Simulation summary

compound  space group  system  functional  remark  result
CoFe6  R-3m  -  MEAM (force field)  -  shear modulus (VRH average) 83.37 GPa; Hill-averaged Young's modulus 217.7 GPa; stiffness matrix element C11 330.5 GPa; stiffness matrix element C12 127.8 GPa; stiffness matrix element C13 99.54 GPa; stiffness matrix element C33 365.4 GPa
Nb8Ru3IrCo12  R-3m  -  SevenNet-l3i5 (machine-learned potential)  -  V/N 13.6 Å^3/atom
GaLa2Pt  P21/m  (010)-oriented surface, thickness t = 8.6 Å  r²SCAN+SOC  doubtful: it includes the strain energy of another functional's geometry  E_surf 0.97 J m-2
CoRuSi2Ti2  Pmn21  (100)-oriented surface, thickness t = 7.6 Å  HSEsol  -  work function 4.46 eV
InPbRh3S2  R-3m  -  MN15-L  -  electronic density of states near the Fermi level (within about 0.4 eV) 0.313 states/eV per atom
In2Mg3Ni2  R-3m  (11-20)-oriented surface, thickness t = 11.2 Å  GGA-PBEsol  -  work function 4.19 eV
Sn3SrTi  P63/mmc  (11-20)-oriented surface, thickness t = 13.8 Å  vdW-DF-cx  doubtful: it includes the strain energy of another functional's geometry  E_surf 1.13 J m-2
AsLaNiRhSn  P4/nmm  neutral As vacancy, 30-atom host supercell  r²SCAN  -  mean outward NN displacement Δr around the defect -0.588 Å; maximum host-atom displacement Δr_max 1.485 Å
Al3NiPtRu  P4mm  neutral Ni vacancy, 24-atom simulation cell, with respect to the elemental phases  GGA-PBEsol  -  formation enthalpy 1.45 eV
Se8Sn3Ta  P-3m1  neutral Sn vacancy (site 2 of 2), 36-atom host supercell  vdW-DF-C09  -  electronic density of states near the Fermi level (within about 0.4 eV) 0.532 states/eV per atom
Pb6Se5Te  P-3m1  Bi-on-Pb substitution (site 1 of 3), 1 of 18 replaced  GGA-PBEsol  -  energy of substitution 0.77 eV
IrLi3O4  P-1  neutral Ir on the Li site (site 2 of 2), 32-atom host supercell  r²SCAN  -  mean outward NN displacement Δr around the defect -0.091 Å; maximum host-atom displacement Δr_max 0.210 Å